otherwise chlorine-terminated Si(001) 2x1 surface, reaction BH3(g) → BH2* + H* (dissociative adsorption) at the two atoms of one dimer (bare Si and bare Si), 2.36 nm² cell
functional: r2SCAN+rVV10
zero-point vibrational energy (ZPVE) correction to the reaction energy of the product relative to the separated reactants: 0.07 eV